1. Ti2Mo2C3 (space group C2/m): r2SCAN mean distance from the Mo site to its 4 nearest neighbours 2.113 Å
2. Ti2Mo2N3 (space group C2/m): r2SCAN mean distance from the Mo site to its 4 nearest neighbours 2.144 Å